the fcc Cu(111) / 7 atomic planes of N-terminated rock-salt TiN(111) / fcc Cu(111) junction (listed from the bottom up, matched at 13:9:13 surface cells, strained by up to 1%, each crystal's close-packed rows turned from the last one's by 14° then 14°, the two leads twinned) was studied in GGA-PBEsol (remark: the same calculation in r2SCAN missed its lab check; an idealized interface), where its work of adhesion (between the TiN and the upper Cu) equals 2.19 J/m².